Computed values

the gas-phase dissociative ionization e⁻ + CuCl(NCMe) → CuCl⁺ + MeCN + 2 e⁻, NCMe: acetonitrile; B2GP-PLYP-D3(BJ)//ωB97X-D3(BJ) (remark: not checked against measurements); thermochemical threshold at 0 K: 12.02 eV
Si0.5Ge0.5(100)-(2×1), with one Cl on each dimer atom, after adsorbing 19.6 O per nm², reaction O(g) → O(surface), 1.23 nm² cell; HSE06//r²SCAN+rVV10 (remark: r2SCAN+rVV10 missed its lab check on metals; a rebuilt layer, which a real surface needn't reach; one random arrangement of the alloy); mean energy change of the reaction on going from zero to this coverage: -6.43 eV
O-covered Ir(111) (0.25 ML, fcc sites, 2×2), C atom (in C2H5; bonded to 3 H and C; one of 2 alike) of reacted GaEt3 (split into C2H5Ga (on Ir and O), C2H5 (on O) and C2H5 (on Ir)), θ = 0.98 nm⁻²; r²SCAN on r²SCAN+rVV10 geometries (remark: other products may be lower); initial-state Bader charge of C (no core hole): -0.01 e; final-state Bader charge of C, including the core-hole charge: -1.12 e; core-hole-induced increase in the adsorbate's Bader electron count (overestimates CT): 0.57; spread of the C 1s initial-state shifts across like atoms (highest minus lowest): 0.17 eV
first activated complex in the rupture of the Ge-O bond of the GeO2 model cluster GeF3-OGe(OH)3 by the combined action of HF and H3O⁺ in aqueous medium, 3 further explicit waters, etchant at 1 mol/L, its parts already together, associative path; at this point: Ge-O forms; B3LYP-D4/C-PCM; distance between the central Ge and the leaving O: 1.715 Å; magnitude of the imaginary vibrational frequency: 78 cm⁻¹; forming Ge–O bond distance: 3.459 Å; angle between the incoming and leaving groups at the reaction center: 63 deg
TaC (tantalum monocarbide) (space group Fm-3m, cubic), silicon diffusing by the vacancy mechanism, substituting for C, as a complex with a vacant C site; PBEsol on r²SCAN geometries (remark: not checked against measurements; activation energies built on it missed their lab check); migration energy for three-dimensional diffusion: 3.20 eV; peak energy of the highest impurity–vacancy exchange step, measured from the most strongly bound impurity–vacancy pair: 3.20 eV
non-crystalline InGaZnO4 formed by cooling at 3 kelvin per picosecond, Ga atom (bonded to 5 O at 1.87 to 2.13 Å), defect-free, melt-quenched sample 8; r²SCAN with semicore states (remark: such values missed their lab check; a learned potential made the glass); ⁷¹Ga QCC (C_Q): 14.0 MHz
Fe3C-type Pd3Si, crystal structure from r2SCAN, cell edges c, a, b in order of increasing length; LAK + Boltzmann transport with a constant mean free path (remark: the same calculation in r2SCAN missed its lab check); ordinary Hall coefficient R0 at 295 K in a weak field parallel to a (negative for electron-like carriers): 7.35 ×10⁻¹⁰ m³/C; ordinary RH (B ∥ b, B → 0, 295 K): -11.9 ×10⁻¹⁰ m³/C; weak-field ordinary Hall constant at 295 K for a c-axis field (positive if hole-like): 6.32 ×10⁻¹⁰ m³/C; direction-averaged ordinary low-field Hall coefficient RH at 295 K (negative for electrons): 0.583 ×10⁻¹⁰ m³/C
P21/c Hf0.5Zr0.5O2 with 3.12% of the cations replaced by Sr, charge-balanced by O vacancies at 1.56% site concentration, in-plane lattice fixed to the polar phase's (001) plane at -3% biaxial strain, most stable orientation of this phase, one Zr16Hf15SrO63 special quasirandom structure; r²SCAN (remark: not checked against measurements); average clamped static dielectric constant: 17.9; static ε^S33 in the film frame, long axis along the normal and twofold axis in the plane: 15.7; ε∞ (mean): 4.70; smallest principal static relative permittivity, strain-clamped: 15.3; intermediate principal value of the clamped static dielectric tensor: 18.9; largest eigenvalue of the static dielectric tensor at fixed strain: 19.6
VSi2 (vanadium disilicide) (space group P6222, hexagonal), self-supporting film (orientation (0001), thickness 0.42 nm), 2-atomic-layer-thick film; RPBE on rescaled r²SCAN geometries; DOS at EF: 0.275 states/(eV atom)
o-Hf0.5Zr0.5O2 layer with TiN(111) contacts on both sides and a surplus of 5.6 O atoms per nm², Zr atom (bonded to 1 H at 1.91 Å and 7 O at 2.11 to 2.44 Å; bonded to the added H; 2.8 Å into the orthorhombic Hf0.5Zr0.5O2 from the electrode's outer plane that the polarization points away from) at interstitial H (2.2 Å into the orthorhombic Hf0.5Zr0.5O2 from the electrode's outer plane that the polarization points away from) in a stack; r²SCAN (remark: one small model of the interface; the oxide has a head-to-head domain wall); ground-state atoms-in-molecules (AIM) charge on Zr: 2.58 e
the reaction MoCp2Cl2* + O* → Mo(cyclo[CCHCHCHCH])CpCl2* + OH* on Mo(110); harmonic transition-state theory on rev-vdW-DF2 (remark: this method missed its lab check on barriers; the path may rise further; the barrier may be far too high, as the path may not begin at the reactant's lowest pose; only an estimate, as no saddle converged; further bonds break past the saddle); lg(kf/s⁻¹) at 200 °C, site-normalised, unit coverages: 3.3; lg(kf/s⁻¹) at 300 °C, site-normalised, unit coverages: 4.9; lg(kf/s⁻¹) at 400 °C, site-normalised, unit coverages: 6.0; log10 of the reverse rate constant in s⁻¹ at 300 °C, per site at unit coverages: -18.3
vapor-phase W(CF3)F5 splitting into neutral WF5 and CF3 fragments; PBE0-D3(BJ)//ωB97X-D3(BJ) (remark: not checked against measurements); bond dissociation energy (BDE) at 0 K: 1.67 eV